DFT results

| compound | space group | case | functional | cell volume per atom [Å3/atom] |
|---|---|---|---|---|
| BaSrCa4P2Bi2 | P4mm | P4mm order with 0% unlike pairs | GGA-PBEsol | 35.5 |